Simulation summary

Within r2SCAN-D4//PBE0-D3(BJ), the gas-phase reaction [Zn(vinyl)2]2 → 2 Zn(vinyl)2 (remark: not checked against measurements; the dimer is a loose pair) is found to have a heat of dissociation at 298 K of 47.9 kJ mol⁻¹.
Within CCSD(T)//PBE0-D3(BJ), the gas-phase reaction [InCl2(OH)]2 → 2 InCl2(OH) (remark: not checked against measurements) is found to have a heat of dissociation at 298 K of 223.8 kJ mol⁻¹.
the gas-phase reaction [SiF2]2 → 2 SiF2 was studied in PBE0-D3(BJ) (remark: not checked against measurements), where its heat of dissociation at 298 K equals 33.7 kJ mol⁻¹ and its reaction entropy at a temperature of 298 K and a pressure of 1 bar equals 148 J/(mol K).
Within CCSD(T)//PBE0-D3(BJ), the gas-phase reaction Zr2F8 → 2 ZrF4 (remark: not checked against measurements) is found to have a 298 K dissociation enthalpy of 104.5 kJ mol⁻¹.
Within r2SCAN-D4//PBE0-D3(BJ), the gas-phase reaction [Ga(OEt)3]2 → 2 Ga(OEt)3 (remark: not checked against measurements) is found to have a heat of dissociation at 298 K of 207.3 kJ mol⁻¹.
Within r2SCAN-D4//PBE0-D3(BJ), the gas-phase reaction [Zn(NHMe)2]2 → 2 Zn(NHMe)2 (remark: not checked against measurements) is found to have a heat of dissociation at 298 K of 147.3 kJ mol⁻¹.
the gas-phase reaction [ZrI4]2 → 2 ZrI4 was studied in ωB97M(2)//PBE0-D3(BJ) (remark: not checked against measurements), where its heat of dissociation at 298 K equals 47.6 kJ mol⁻¹.
Within CCSD(T)//PBE0-D3(BJ), the gas-phase reaction [InH2(OEt)]2 → 2 InH2(OEt) (remark: not checked against measurements) is found to have a heat of dissociation at 298 K of 215.4 kJ mol⁻¹.
Within r2SCAN-D4//PBE0-D3(BJ), the gas-phase reaction [Re(CO)5]2 → 2 Re(CO)5 (remark: not checked against measurements; the dimer is a loose pair) is found to have a heat of dissociation at 298 K of 216.7 kJ mol⁻¹.
the gas-phase reaction [In(NHMe)3]2 → 2 In(NHMe)3 was studied in CCSD(T)//PBE0-D3(BJ) (remark: not checked against measurements), where its heat of dissociation at 298 K equals 206.0 kJ mol⁻¹.
the gas-phase reaction [Hf(NH2)4]2 → 2 Hf(NH2)4 was studied in r2SCAN-D4//PBE0-D3(BJ) (remark: not checked against measurements), where its heat of dissociation at 298 K equals 149.0 kJ mol⁻¹.
the gas-phase reaction Al2(CH3)4Cl2 → 2 Al(CH3)2Cl was studied in PBE0-D3(BJ) (remark: not checked against measurements), where its 298 K dissociation enthalpy equals 132.6 kJ mol⁻¹ and its entropy change on reaction at a temperature of 298 K and a pressure of 1 bar equals 203 J/(mol K).